Computed values

## monoclinic (P21/c) Hf0.5Zr0.5O2 with Ce on 12.5% of the cation sites, clamped to the polar phase's (001) plane at 0% biaxial strain, in its own lowest orientation, one quasi-random Hf14Zr14Ce4O64 cell
r2SCAN+rVV10 results
remark: not checked against measurements
pseudocubic lattice parameter, shortest axis: 5.093 Å
intermediate-length cell edge in the pseudocubic setting: 5.289 Å
longest cell edge in the pseudocubic setting: 5.307 Å

## cyclo[CH2CH2CH2CH2CHCH] adsorbed on Cu(111)
rev-vdW-DF2 results
ΔZPE of adsorption: -0.01 eV
net charge of the adsorbed species by Bader analysis: 0.01 e
change in work function due to adsorption of one adsorbate per 0.9 nm²: -0.85 eV
highest adsorbate normal-mode frequency (harmonic approximation): 3026 cm^-1